First-principles data

Crystal & Symmetry & Case & Method & Remark & Result \\
\hline
MgLa$_{2}$Ni$_{3}$Sb$_{4}$ & P-4m2 & Ni$_\text{Sb}$ (q = 0) center (site 3 of 3), 30-atom cell, μ$_{i}$ = μ$_{i}$(pure element) & LDA & doubtful: it includes the strain energy of another functional's geometry & formation energy E$_{f}$ 2.2 eV \\
4H hexagonal Ag & - & Sb$_\text{Ag}$ center (site 1 of 2), 1 of 36 replaced & MACE-MPA-0 (machine-learned potential) & - & ΔE$_{sub}$ 0.1 eV \\
GdCo9Si2 & I41/amd & Fe substituting for Co (12-fold site), 1 in 18 & PBEsol+DMFT & - & largest long-lived d-shell local moment in the paramagnetic state 1.846 Bohr magnetons; largest unscreened (instantaneous) d-shell local moment 2.326 Bohr magnetons \\
(1 1 0) SrAg$_{2}$GeS$_{4}$ surface & Pmn2$_{1}$ & 10.6-Å-thick slab & HSE & - & specific surface energy 0.2 J/m^2 \\
Sr2PbSnO6 & P21/c & (010) surface, 8.8 Å film & r2SCAN+rVV10 & - & electron affinity (EA) 5.0 eV \\
Hf$_{3}$Zr$_{2}$C$_{3}$N$_{2}$ & Cm & P$_\text{C}$ center (site 3 of 3), 1 of 9 replaced & r2SCAN+rVV10+SOC & - & average DOS within approximately ±0.4 eV of the Fermi level 0.228 states/eV per atom \\
K$_{4}$Ca$_{4}$As$_{3}$P & I4mm & - & MACE-MPA-0 (machine-learned potential) & - & polycrystalline shear modulus in the Voigt-Reuss-Hill approximation 10.65 GPa; modulus of elasticity (Hill average) 27.86 GPa; highest phonon frequency at q = 0 for the cell used in the calculation 243.0 cm⁻¹; enthalpy of mixing ΔH$_{mix}$ from the P4/nmm end members KCaAs and KCaP 3.055 meV per atom; Poisson's ratio (Voigt–Reuss–Hill average) 0.307; longitudinal wave velocity of the polycrystalline aggregate 3.963 km/s \\
(0001) Ir$_{2}$CoAl$_{4}$ surface & R-3m & 6.6-Å-thick slab & HISS+SOC & doubtful & work function 4.5 eV \\